r²SCAN predicts that La5Ir2Au2 in Cmce has a principal component of the electric field gradient at the iridium site of -13.9 ×10²¹ V/m², an EFG asymmetry parameter η at the Ir site of 0.56, a size of the Ir NMR quadrupolar coupling CQ of 275 MHz, a highest nuclear quadrupole resonance frequency of iridium of 145 MHz, a principal component of the electric field gradient at the gold site of 5.72 ×10²¹ V/m² and an EFG asymmetry parameter η at the Au site of 0.66.
r2SCAN + SOC predicts that NbMnNi₂ in P4/mmm, tetragonal has a magnetocrystalline anisotropy K of -0.38 MJ/m³ and a MAE of -0.12 meV per magnetic atom.